Q: What does HISS give for a Ga vacancy near the Al2O3/Ga-terminated GaAs(001) interface (GaAs side of interface 1 (upper cation-terminated (001) face, against Al2O3), 0.8 Å deep, coordinated by 2 As + 2 O) (remark: one site in one model; the same calculation in HSE06 missed its lab check)?
A: The E_t − E_v (-1/-2), GaAs is 1.33 eV and the E_t − E_v (-2/-3), GaAs is 1.53 eV.